Simulation summary

| crystal | symmetry | case | method | average volume per atom [A^3/atom] |
|---|---|---|---|---|
| NaTaI₆ | #12 | - | PET-OMat-S+D3(BJ) (machine-learned potential) | 37.8 |
| Fe₆CdSi | #166 | treated as non-magnetic | DFT (PBEsol) | 11.4 |